DFT results

- RhCu₂Al₄ (#65): HSEsol (remark: without LO-TO splitting) highest-frequency Γ mode without LO–TO splitting 380 cm-1
- NbGeC₂ (#156): SevenNet-l3i5 (machine-learned potential) (remark: without LO-TO splitting) highest-frequency Γ mode without LO–TO splitting 700 cm-1
- LiLuPdGe (#216): r²SCAN (remark: without LO-TO splitting) highest-frequency Γ mode without LO–TO splitting 347 cm-1
- SnGe₂Si₂ (#44): SevenNet-0 (machine-learned potential) (remark: without LO-TO splitting) highest-frequency Γ mode without LO–TO splitting 394 cm-1
- S₂As₂O₉ (#14): MACE-MPA-0+D3(BJ) (machine-learned potential) (remark: without LO-TO splitting) highest-frequency Γ mode without LO–TO splitting 1226 cm-1
- Co₄Pd₅ (#139): EAM (force field) (remark: without LO-TO splitting) highest-frequency Γ mode without LO–TO splitting 240 cm-1
- La₂Rh₄FeP₃ (#115): PBEsol (remark: without LO-TO splitting) highest-frequency Γ mode without LO–TO splitting 386 cm-1
- Li₃AgY₄Se₈ (#164): PET-OMAD-S (machine-learned potential) (remark: without LO-TO splitting) highest-frequency Γ mode without LO–TO splitting 327 cm-1
- PbCdSe2 (Pmmn): rev-vdW-DF2 (remark: without LO-TO splitting) highest-frequency Γ mode without LO–TO splitting 195 cm-1
- Zr₂MnZn (#123): PET-OMat-S (machine-learned potential) (remark: without LO-TO splitting) highest-frequency Γ mode without LO–TO splitting 251 cm-1
- BaLaN (#129): MACE-MPA-0 (machine-learned potential) (remark: without LO-TO splitting) highest-frequency Γ mode without LO–TO splitting 354 cm-1
- C₁₀F₄N₄S₄ (#14), lattice parameters set to C₁₀H₄N₄S₄ values: rVV10 (remark: without LO-TO splitting) highest-frequency Γ mode without LO–TO splitting 1551 cm-1
- Ca₂Ag (#140): PET-OMAD-S (machine-learned potential) (remark: without LO-TO splitting) highest-frequency Γ mode without LO–TO splitting 179 cm-1
- Hg₂Zn₅Se₂Te₅ (#160): PET-OMat-S (machine-learned potential) (remark: without LO-TO splitting) highest-frequency Γ mode without LO–TO splitting 203 cm-1
- La₂Zr₂S₇ (#227): SevenNet-l3i5 (machine-learned potential) (remark: without LO-TO splitting) highest-frequency Γ mode without LO–TO splitting 386 cm-1
- Ta4AlW5 (P4/mmm): PBEsol (remark: without LO-TO splitting) highest-frequency Γ mode without LO–TO splitting 347 cm-1
- Sr₂Pd₄ZnPb₃ (#115): HSE12s (remark: without LO-TO splitting) highest-frequency Γ mode without LO–TO splitting 171 cm-1
- V₃O (#121): PBEsol (remark: without LO-TO splitting) highest-frequency Γ mode without LO–TO splitting 486 cm-1
- rock-salt TaC, under biaxial strain of +1.6% in the (001) plane, other dimensions fixed: MACE-MPA-0 (machine-learned potential) (remark: without LO-TO splitting) highest-frequency Γ mode without LO–TO splitting 425 cm-1
- Sc2SbTe (R-3m): GAM (remark: without LO-TO splitting) highest-frequency Γ mode without LO–TO splitting 186 cm-1
- Y₂ZrO₃ (#164): MACE-MPA-0 (machine-learned potential) (remark: without LO-TO splitting) highest-frequency Γ mode without LO–TO splitting 321 cm-1
- TaRuCo₂ (#123), under uniaxial strain of +2.4% in the [100] direction: PBEsol (remark: without LO-TO splitting) highest-frequency Γ mode without LO–TO splitting 240 cm-1
- La₂FeTiSe₆ (#225): MACE-MPA-0 (machine-learned potential) (remark: without LO-TO splitting) highest-frequency Γ mode without LO–TO splitting 260 cm-1
- AuNCO (#63): rVV10 (remark: without LO-TO splitting) highest-frequency Γ mode without LO–TO splitting 2101 cm-1